Calculated properties

DFT-r2SCAN predicts that B bound to the Zr vacancy in zirconium carbide (ZrC) (Fm3̄m) (B adjacent to 4 C, with C of the host shifted off the regular lattice sites) has a shortest boron-carbon distance of 1.67 angstrom, a B offset from the closest perfect-lattice Zr position (a vacancy) of 0.85 angstrom and a d(B–nearest vacant C site) of 2.9 angstrom.
DFT-r2SCAN gives Bᵢ diffusion in dimolybdenum carbide (Mo₂C) (Pbcn) (at the top of the highest barrier on the 3D diffusion pathway, 1 C and 2 Mo neighboring B) a shortest boron-carbon distance of 1.58 angstrom, a shortest boron-molybdenum distance of 1.96 angstrom, a shortest distance from B to any Mo site of the undistorted host lattice of 1.53 angstrom and a jump length λ of the boron atom of 1.84 angstrom.